| Formula | Space group | System | Theory | Distance between Cu and its nearest neighbor P in the +1 charge state [Å] |
|---|---|---|---|---|
| ordered In<sub>0.5</sub>Al<sub>0.5</sub>P | P-4m2, #115 | copper interstitial (Cu<sub>i</sub>) | DD-RSH-CAM | 2.41 |